Calculated properties

With r²SCAN with the RPA's correction, we obtain for V_Ni^{0} in L12 Ni3Si a RPA-corrected vacancy formation energy of the least electronegative element of 1.45 eV.